Simulation summary

Crystal & Symmetry & Functional & Shear modulus [GPa] & Young's modulus [GPa] \\
\hline
NbMo3 & Fm-3m & r²SCAN+rVV10 & 109 & 287 \\
Hf3Ni4Ge4 & Immm & r2SCAN & 96 & 244 \\
HoIrSi2 & Cmcm & r2SCAN & 44 & 121 \\
Ca2Pt3Sn5 & Cmc21 & r2SCAN & 42 & 109 \\
Pr3As2S & Immm & r2SCAN & 50 & 124 \\
CrFe11Si4 & R-3m & r2SCAN & 74 & 196 \\
Mg2Pd3In3 & P63/mcm & r2SCAN & 35 & 93 \\
Sc3TiNi4 & P4/mmm & r2SCAN & 51 & 135 \\